Computed values

Q: What does HSE06 give for BiInSe2 [#160] (lattice fixed to that of YInSe2)?
A: The mean NN distance is 2.950 Å and the ⟨d_NN⟩ (Bi site, 6-fold coordination) is 2.941 Å.

Q: What does HSE06 give for TlScCdF6 [#149] (lattice fixed to that of CsScCdF6)?
A: The mean NN distance is 2.170 Å and the ⟨d_NN⟩ (Tl site, 6-fold coordination) is 3.033 Å.

Q: What does r2SCAN give for In2PdNi [P4/mmm] (+6.75% shear strain between [001] and [100])?
A: The mean NN distance is 2.683 Å, the distance from nickel to the closest atom in its first coordination shell is 2.683 Å and the maximum distance from Ni to its first-shell neighbors is 2.859 Å.

Task: estimate the r2SCAN result for LaSc2Al3N6 [#156] (lattice fixed to that of YSc2Al3N6).
Answer: mean NN distance 2.142 Å and ⟨d_NN⟩ (La site, 6-fold coordination) 2.464 Å

Task: estimate the r2SCAN result for Ni2InAuSn2 [#115] (lattice fixed to that of Cu2InAuSn2).
Answer: mean NN distance 2.690 Å and ⟨d_NN⟩ (Ni site, 8-fold coordination) 2.694 Å

Q: What does HSE06 give for NaYW2O8 [I-4] (on the lattice of NaBiW2O8)?
A: The mean NN distance is 1.898 Å and the ⟨d_NN⟩ (Y site, 8-fold coordination) is 2.426 Å.

Task: estimate the r2SCAN result for Cd2Zn3Se4Te [Imm2] (on the lattice of Mg2Zn3Se4Te).
Answer: mean NN distance 2.516 Å and ⟨d_NN⟩ (Cd site, 4-fold coordination) 2.650 Å

Q: What does r2SCAN give for Zr2InAl [#123] (+1% (100) biaxial strain, out-of-plane dimension fixed)?
A: The mean NN distance is 3.006 Å, the distance from zirconium to the closest atom in its first coordination shell is 2.984 Å and the maximum distance from Zr to its first-shell neighbors is 3.218 Å.

Task: estimate the r2SCAN result for L12 Pt3Sn [Pm-3m] (+1% biaxial strain in the (111) plane, other dimensions held).
Answer: mean NN distance 2.856 Å, distance from platinum to the closest atom in its first coordination shell 2.856 Å and maximum distance from Pt to its first-shell neighbors 2.875 Å

Q: What does r2SCAN give for NiCu2 [#12] (lattice fixed to that of PtCu2)?
A: The mean NN distance is 2.580 Å and the ⟨d_NN⟩ (Ni site, 12-fold coordination) is 2.626 Å.

Task: estimate the PBEsol result for Zr2AuAg [I4/mmm] (on the lattice of Zr2AuZn).
Answer: mean NN distance 2.948 Å and ⟨d_NN⟩ (Ag site, 12-fold coordination) 2.958 Å

Q: What does r2SCAN give for ZrTi2B6 [#166] (lattice fixed to that of Ti2GaB6)?
A: The mean NN distance is 1.950 Å and the ⟨d_NN⟩ (Zr site, 12-fold coordination) is 2.415 Å.

Q: What does r2SCAN give for LiCo2Si [Fm-3m] (on the lattice of MnCo2Si)?
A: The mean NN distance is 2.418 Å and the ⟨d_NN⟩ (Li site, 8-fold coordination) is 2.418 Å.

Task: estimate the r2SCAN result for Cd2GaPN4 [Pmn21] (on the lattice of Cd2InPN4).
Answer: mean NN distance 1.872 Å and ⟨d_NN⟩ (Ga site, 4-fold coordination) 2.030 Å

Q: What does HSE06+D3 give for AlGaO2Cl2 [Pmm2] (on the lattice of AlInO2Cl2)?
A: The mean NN distance is 2.092 Å and the ⟨d_NN⟩ (Ga site, 6-fold coordination) is 2.135 Å.

Task: estimate the r2SCAN result for Sr2CuZnO4 [#123] (+2% (001) biaxial strain, out-of-plane dimension fixed).
Answer: mean NN distance 2.024 Å, distance from zinc to the closest atom in its first coordination shell 1.755 Å and maximum distance from Zn to its first-shell neighbors 1.755 Å

Task: estimate the r2SCAN result for WRu4Al3 [#139] (uniaxial ε_[100] = -2.25%, ε_⊥ = 0).
Answer: mean NN distance 2.562 Å, distance from tungsten to the closest atom in its first coordination shell 2.577 Å and maximum distance from W to its first-shell neighbors 2.613 Å

Q: What does r²SCAN+D3(BJ) give for Pb2TiS3Se3 [P3m1] (on the lattice of Sn2TiS3Se3)?
A: The mean NN distance is 2.623 Å and the ⟨d_NN⟩ (Pb site, 6-fold coordination) is 2.700 Å.

Q: What does r2SCAN give for Mo4CoP [#97] (lattice fixed to that of Ta4CoP)?
A: The mean NN distance is 2.566 Å and the ⟨d_NN⟩ (Mo site, 15-fold coordination) is 2.973 Å.

Task: estimate the r2SCAN result for SrSn2S3 [#164] (lattice fixed to that of CaSn2S3).
Answer: mean NN distance 2.893 Å and ⟨d_NN⟩ (Sr site, 6-fold coordination) 2.934 Å

Task: estimate the r2SCAN result for LaZrSi3 [#194] (lattice fixed to that of LaTaSi3).
Answer: mean NN distance 2.568 Å and ⟨d_NN⟩ (Zr site, 8-fold coordination) 2.720 Å

Q: What does r²SCAN+rVV10 give for SnBrI [#12] (lattice fixed to that of PbBrI)?
A: The mean NN distance is 3.033 Å and the ⟨d_NN⟩ (Sn site, 6-fold coordination) is 3.107 Å.

Q: What does r2SCAN give for TaPtAl [#216] (uniaxial ε_[110] = -3.6%, ε_⊥ = 0)?
A: The mean NN distance is 2.564 Å, the distance from tantalum to the closest atom in its first coordination shell is 2.567 Å and the maximum distance from Ta to its first-shell neighbors is 2.598 Å.

Task: estimate the r2SCAN result for GaAsSiO [#129] (lattice fixed to that of CrAsSiO).
Answer: mean NN distance 2.264 Å and ⟨d_NN⟩ (Ga site, 4-fold coordination) 2.100 Å

Q: What does r2SCAN give for La2TiNbGe2 [#115] (lattice fixed to that of Y2TiNbGe2)?
A: The mean NN distance is 2.794 Å and the ⟨d_NN⟩ (La site, 9-fold coordination) is 3.256 Å.

Task: estimate the r2SCAN result for NiIn2 [#225] (+2% (001) biaxial strain, out-of-plane dimension fixed).
Answer: mean NN distance 2.705 Å, distance from nickel to the closest atom in its first coordination shell 2.705 Å and maximum distance from Ni to its first-shell neighbors 2.705 Å

Task: estimate the HSE06 result for Tl2MnCl5Br [#107] (lattice fixed to that of Cs2MnCl5Br).
Answer: mean NN distance 2.546 Å and ⟨d_NN⟩ (Tl site, 12-fold coordination) 3.764 Å

Task: estimate the r2SCAN result for LiAgGa2Se3Te [#1] (lattice fixed to that of LiAgAl2Se3Te).
Answer: mean NN distance 2.488 Å and ⟨d_NN⟩ (Ga site, 4-fold coordination) 2.469 Å

Q: What does r2SCAN give for Fe2Co3Pd [#99] (lattice fixed to that of Fe2Co3Ni)?
A: The mean NN distance is 2.438 Å and the ⟨d_NN⟩ (Pd site, 12-fold coordination) is 2.573 Å.

Task: estimate the PBEsol result for HgTaPd [#129] (lattice fixed to that of HgHfPd).
Answer: mean NN distance 2.812 Å and ⟨d_NN⟩ (Ta site, 14-fold coordination) 3.016 Å

Task: estimate the r2SCAN result for RhPd3 [I4/mmm] (on the lattice of RhCu3).
Answer: mean NN distance 2.569 Å and ⟨d_NN⟩ (Pd site, 12-fold coordination) 2.581 Å

Q: What does r2SCAN give for Na2YBiTe4 [#10] (+2% (100) biaxial strain, out-of-plane dimension fixed)?
A: The mean NN distance is 3.178 Å, the distance from sodium to the closest atom in its first coordination shell is 3.302 Å and the maximum distance from Na to its first-shell neighbors is 3.353 Å.